Calculated properties

Calculations on Fe₄TbLu (F-43m, no. 216) with PET-OMat-S (machine-learned potential) yield a longitudinal acoustic velocity (polycrystalline average) of 3.659 km/s, a polycrystalline transverse sound velocity of 2.105 km/s and a θ_D^el of 278.5 K.